First-principles data

LuYKF₇ in Amm2 by r²SCAN+D3(BJ) → formation energy -4.2 eV/atom
In3AlSbAs3 in Pm by MACE-MPA-0 (machine-learned potential) → formation energy -0.2 eV/atom
Ta₃CN₂ in Amm2 by TM (remark: doubtful: it includes the strain energy of another functional's geometry) → formation energy -1.0 eV/atom
ordered Cs₀.₅Rb₀.₅Cl in P4/mmm by r²SCAN+D4 (remark: doubtful: it includes the strain energy of another functional's geometry) → formation energy -2.2 eV/atom
Ag₄CoFePd₆ in I4/mmm by HSE06 (remark: not the ground state) → formation energy -0.2 eV/atom
MnHg₄Se₂Te₃ in Imm2 by r2SCAN (remark: not the ground state) → formation energy -0.3 eV/atom
LiNiBa₂ in R3m by PET-OMat-S (machine-learned potential) → formation energy 0.0 eV/atom
Pd₂YB₂C in I4/mmm by PET-OMat-S (machine-learned potential) → formation energy -0.5 eV/atom
ZnCu₂GeTe₃S in Cm by r²SCAN+SOC (remark: doubtful: it includes the strain energy of another functional's geometry) → formation energy -0.3 eV/atom
Sn₂Pb₂HgTe₅ in Imm2 by AM05 (remark: doubtful: it includes the strain energy of another functional's geometry) → formation energy -0.2 eV/atom
MgZn3TeSe3 in Pm by HSE06 → formation energy -0.9 eV/atom
HgP₂ in P6₃/mmc by MACE-MPA-0 (machine-learned potential) (remark: doubtful: it relaxed to a cell whose proportions differ from the given one's by over 8%) → formation energy 0.0 eV/atom